DFT results

At the PBE level, LaSb2 (lanthanum antimonide) (space group Cmce) (-1.2% (001) biaxial strain) (remark: doubtful) shows an electronic DOS in a window of about ±0.4 eV centered on the Fermi energy of 0.352 states/eV per atom.

According to r²SCAN, FeCo3Pt2 intermetallic (space group P3m1) has an electronic DOS in a window of about ±0.4 eV centered on the Fermi energy of 0.763 states/eV per atom, a spin polarization around the Fermi energy of -49.28 % and a maximum spin magnetic moment on a single atom of 3.096 μ_B.

According to rSCAN, TeSeMoO9 (space group Amm2) (remark: doubtful) has an electronic DOS in a window of about ±0.4 eV centered on the Fermi energy of 0.221 states/eV per atom.

According to AM05, Ga6N5As (space group P3m1) has an electronic DOS in a window of about ±0.4 eV centered on the Fermi energy of 0.116 states/eV per atom.

According to LDA, Ag11CuSn4 intermetallic (space group Pmm2) (remark: doubtful: the k-mesh, or the interpolation on it, may be too coarse) has an electronic DOS in a window of about ±0.4 eV centered on the Fermi energy of 0.252 states/eV per atom.

According to PBE, Ta2Nb2ZrWN6 (space group P-6) has an electronic DOS in a window of about ±0.4 eV centered on the Fermi energy of 0.134 states/eV per atom.

According to TPSS, MoW2N3 (molybdenum tungsten nitride) (space group P-62c) has an electronic DOS in a window of about ±0.4 eV centered on the Fermi energy of 0.561 states/eV per atom.

According to PBE, Ti3MoN2 (titanium molybdenum nitride) (space group C2) has an electronic DOS in a window of about ±0.4 eV centered on the Fermi energy of 0.679 states/eV per atom.